formula & symmetry & theory & density of states within about 0.4 eV of the Fermi energy [states/eV per atom] \\
\hline
orthorhombic SnAl$_{2}$GaRhSc$_{3}$Ge & Ima2 & DFT-HSE06 & 0.260 \\